DFT results

DFT-PBEsol run on CrCoP2 (010) (Pmc21), 11.5 Å film finished: magnetic moment = 0.19 μB/atom
DFT-PBEsol run on Zn4FeSc (F-43m) finished: lattice constant a = 6.953 Å
DFT (LDA) run on MnIr3 (Pm-3m), (111) surface, 8.7 Å film (remark: doubtful: it includes the strain energy of another functional's geometry) finished: surface energy = 2.93 J/m2
DFT-PBEsol run on RuIn3, (100) film, about 7 Å thick, with Cd for the outermost In finished: calculated band gap = 0.00 eV
DFT-PBEsol run on AgAlS2 (P3m1) finished: calculated widest gap near the Fermi level = 1.790 eV, calculated gap between filled and empty levels = 1.790 eV [expt.: AgAlS2 (chalcopyrite, I-42d): band gap = 3.13 eV]
DFT-PBEsol run on CuPtFe (Imm2) finished: Poisson's ratio (Hill average) = 0.321, longitudinal speed of sound in a polycrystal = 4.886 km/s, transverse speed of sound in a polycrystal = 2.509 km/s, elastic Debye temperature = 357.9 K
GAM run on Ru5TiSi4 (101) (P4/mmm), 11.5 Å film finished: work function = 4.18 eV
r2SCAN+D3(BJ) run on Ga9Ir2Y3 (C2/m), Y(Ir)[0] center, 28-atom cell, from the pure elements (remark: doubtful: it includes the strain energy of another functional's geometry) finished: formation energy = 2.02 eV
MS-B86bl run on HfZnMgO4 (Cm) finished: electron effective mass = 0.41 m_e
DFT-r2SCAN run on SnCuAu4Mg2 (10-10) (R-3m), 6.6 Å film finished: calculated band gap = 0.00 eV
DFT-PBEsol run on LiScAuAl (F-43m) finished: lowest optical phonon at the zone centre (negative if imaginary) = 176.4 cm⁻¹, mean electronic relative permittivity = 19.59, long-wavelength refractive index (mean over directions) = 4.426, birefringence (extraordinary less ordinary index) = 0.000
HISS run on TaIrSi (Pnma), Hf substituting for Ta, 12.5% Hf finished: density of states within about 0.4 eV of the Fermi level = 0.195 states/eV per atom